Simulation summary

At the GGA-PBEsol level, the ZnAgPt₂Sc₄ (112̄0) surface (R3̄m) (4.7 Å film) shows a calculated band gap of 0.00 eV. At the BEEF-vdW level, the (100) surface of Sc5SbSe4 (Immm) (11.0 Å film) shows a calculated band gap of 0.00 eV. At the HISS+SOC level, CaMgHg2As2 (P1) shows a calculated band gap of 0.37 eV. In experiments on Y2O3 (Ia-3), the band gap is 5.6 eV (approximate). At the GGA-PBEsol level, Gd2S3-type Y₂O₃ shows a calculated band gap of 2.67 eV. At the HSE level, the (010) surface of Cd3ZnS3Se (Cm) (4.1 Å film) shows a calculated band gap of 3.41 eV. At the HSE level, a (110) film of Fe5O8 (about 10 Å thick, with Se for the outermost O) (remark: doubtful) shows a calculated band gap of 0.40 eV. At the PBEsol+DMFT level, the NbFeGe₂ (100) surface (P4/nmm) (3.6 Å film) shows a calculated band gap of 0.00 eV. At the HISS+SOC level, Ag₄Sr (I4/mmm) shows a calculated band gap of 0.00 eV. According to vdW-DF3-opt2, the Os₂SrO₆ (101̄1) surface (P3̄1m) (10.2 Å film) has a calculated band gap of 0.00 eV. At the HSE level, Mg2SeTe (R3m) shows a calculated band gap of 2.61 eV. According to HSE, AlZn₄Ti₅ (P4/mmm) has a calculated band gap of 0.00 eV. According to GGA-PBEsol, the In₃Pd₂Hf₃ (101̄0) surface (P6̄2m) (19.3 Å film) has a calculated band gap of 0.00 eV.